An N atom (bonded to 3 Si at 1.72 to 1.79 Å; 0.0 Å from the defect's centre; 5.1 Å into the amorphous Si3N4 from the interface) at an N dangling bond (backed by three Si) (charge -1; 5.1 Å into the amorphous Si3N4 from the interface) in a stack of Si3N4 on Si(111) was studied in HSE06 hybrid DFT (remark: one small model of the interface), where its ground-state IAO charge of N equals -1.11 e.